{"compound": "monoclinic HfO2", "system": "point defect W_{Hf}", "method": "DD-RSH-CAM", "distance between W and its nearest neighbor O in the -1 charge state [angstrom]": 2.04, "W displacement from the ideal lattice site, charge state -1 [angstrom]": 0.10, "distance between W and its nearest neighbor O in the -2 charge state [angstrom]": 2.03, "W displacement from the ideal lattice site, charge state -2 [angstrom]": 0.45}